Simulation summary

[ωB97X-V] TS of the ligand exchange RuCl4(g) + Al(C2H5)3(g) → Ru(C2H5)Cl3(g) + Al(C2H5)2Cl(g), on the singlet potential energy surface: interatomic distance R(Al-Cl) of the incipient bond = 2.67 Å, forming-bond Al-Cl Mayer BO = 0.23
[ωB97X-D3(BJ)] an intermediate of the gas-phase ligand exchange RuCl2(CO)3 + Al(CH3)3 → Ru(CH3)Cl(CO)3 + Al(CH3)2Cl, singlet, with both the old and the new bonds: Al–Cl separation for the bond created by the reaction = 2.23 Å, Mayer bond order of the Al–Cl bond formed in the reaction = 0.67
[ωB97X-D3(BJ)] the reactant complex of the gas-phase ligand exchange TaH(CH3)3Cl + AlH3 → TaH2(CH3)3 + AlH2Cl, singlet: Al–Cl separation for the bond created by the reaction = 4.02 Å, Mayer bond order of the Al–Cl bond formed in the reaction = 0.00
[ωB97X-D3(BJ)] reactant complex (RC) for the ligand-exchange reaction Hf(CH3)3Cl + Al(CH3)3 → Hf(CH3)4 + Al(CH3)2Cl in the gas phase, singlet state: Al–Cl separation for the bond created by the reaction = 4.39 Å, Mayer bond order of the Al–Cl bond formed in the reaction = 0.00